{"compound": "dissociation of adsorbed CoH(PF3)4 into adsorbed CoH(PF3)3 and PF3 on Si-terminated CoSi2(111) with 5.4 preadsorbed Cl atoms per nm²", "system": "supercell area of 1.49 nm²", "method": "harmonic transition-state theory on RPBE//rev-vdW-DF2", "remark": "the barrier may be too high, as the path starts above the reactants' lowest state; only an estimate, as no saddle converged; may be too fast, as any rise to the separated fragments isn't counted", "log10(reaction probability per collision from the gas) at 300 °C, site blocking by the layer ignored": -31.8}
{"compound": "Al(CH3)3* → Al(CH3)2* + CH3* elementary step on rhodium (211) with 1.7 acac ligands per square nanometre", "system": "1.78 nm² cell, acac: acetylacetonate", "method": "harmonic transition-state theory on r²SCAN+rVV10//rev-vdW-DF2", "remark": "the same calculation in rev-vdW-DF2 missed its lab check on clean surfaces' barriers; any barrier to entering the layer is left out; only an estimate, as no saddle converged; the slab's lower magnetic state isn't used; may be too fast, as any rise to the separated fragments isn't counted", "log10(reaction probability per collision from the gas) at 300 °C, site blocking by the layer ignored": 0.0}